Simulation summary

[PBEsol+D3(BJ)] o-silicon diphosphide [No. 62], freestanding sheet, 2 layers thick: electron affinity χ = 4.32 eV
[r2SCAN] (100)-oriented Al2CuAgSe4 surface [No. 121], film thickness 8.4 Å: electron affinity χ = 4.75 eV
[r2SCAN] (010)-oriented SrSbO2Cl surface [No. 11], film thickness 4.2 Å: electron affinity χ = 2.84 eV
[TM] (110)-oriented Ag3RbTe2 surface [No. 12], film thickness 4.3 Å: electron affinity χ = 2.36 eV
[r²SCAN+D3(BJ)] (100)-oriented Cs5H4Br surface [No. 12], film thickness 13.2 Å: electron affinity χ = 0.34 eV
[PBEsol] (010)-oriented Pb7S5Se2 surface [No. 2], film thickness 8.5 Å: electron affinity χ = 3.93 eV
[BLYP] (010)-oriented Sn2SrTe3 surface [No. 71], film thickness 9.6 Å: electron affinity χ = 3.17 eV
[PBEsol] HfO2 (hafnium oxide) [No. 29], (110) face, film thickness 3.6 Å: electron affinity χ = 2.21 eV; vs experiment: HfO2 (phase not stated): electron affinity = 2.5 eV
[optPBE-vdW] (101)-oriented In2Ba3O4S2 surface [No. 139], film thickness 8.4 Å: electron affinity χ = 4.24 eV
[HSE06] (110)-oriented PbSr4S5 surface [No. 87], film thickness 6.7 Å: electron affinity χ = 1.45 eV
[mTASK] Rb2HfCl6 (rubidium hafnium chloride), film with its surfaces parallel to the (10-11) planes, t_film ≈ 12 Å, surface ∥ parent {111}_cubic: electron affinity χ = 1.63 eV
[HSE06] (010)-oriented Mg6S5Se surface [No. 12], film thickness 5.5 Å: electron affinity χ = 3.63 eV
[PBEsol+U] (100)-oriented H2MnOCl2 surface [No. 62], film thickness 8.9 Å: electron affinity χ = 2.21 eV
[BEEF-vdW] ordered W0.2Mo0.8S2 [No. 8], freestanding sheet, 1 layer thick: electron affinity χ = 4.52 eV
[WC] ZrO2 (zirconia), film with its surfaces parallel to the (001) planes, t ≈ 8 Å, outermost O atoms replaced with S: electron affinity χ = 5.19 eV
[vdW-DF2] CdZnS2 [Pna21], (110) surface, 10.3 Å film: electron affinity χ = 4.76 eV
[HSE06@PBE] BiTeCl (bismuth tellurochloride) [No. 186], freestanding sheet, 2 layers thick (remark: doubtful): electron affinity χ = 3.84 eV
[LDA] (11-20)-oriented ScYCSe surface [No. 160], film thickness 5.4 Å: electron affinity χ = 3.01 eV
[HSE06+D3(BJ)] UO2F2 (uranyl fluoride) [No. 166], freestanding sheet, 4 layers thick: electron affinity χ = 5.26 eV
[HSE06] (010)-oriented ordered CdS0.75Se0.25 surface [No. 12], film thickness 9.6 Å (remark: doubtful): electron affinity χ = 5.10 eV
[LDA] (100)-oriented HgCuAgSiS4 surface [No. 82], film thickness 5.5 Å: electron affinity χ = 4.81 eV
[HSE06] (11-20)-oriented ordered In0.2Ga0.8As0.6Sb0.4 surface [No. 160], film thickness 4.2 Å: electron affinity χ = 3.54 eV
[r²SCAN+SOC] BaZn2Sb2 [P-3m1], (11-20) surface, 9.1 Å film: electron affinity χ = 2.70 eV
[N12] (010)-oriented Hg2SnCdSe4 surface [No. 31], film thickness 15.0 Å: electron affinity χ = 3.48 eV
[AM05] (11-20)-oriented InScS2 surface [No. 194], film thickness 5.5 Å: electron affinity χ = 3.03 eV
[rVV10] Zr2SSe3 [Pmn21], sheet, 4 layers (remark: doubtful): electron affinity χ = 5.30 eV
[PBEsol] monoclinic LaTaO4 [P21/c], (001) surface, 3.8 Å film: electron affinity χ = 1.71 eV
[r2SCAN] (110)-oriented CdSbSe2I surface [No. 12], film thickness 7.9 Å: electron affinity χ = 4.29 eV
[revTPSS] (111)-oriented ReRb2Br6 surface [No. 225], film thickness 12.1 Å (remark: not the ground state): electron affinity χ = 4.27 eV
[rVV10] HfZrPtSe6 [Cm], sheet, 2 layers: electron affinity χ = 4.84 eV
[HISS] wolframite-type FeVO4 [P2/c], (001) surface, 9.5 Å film (remark: not the ground state): electron affinity χ = 5.27 eV
[PBEsol] (110)-oriented Al2SbBi surface [No. 122], film thickness 17.7 Å: electron affinity χ = 4.12 eV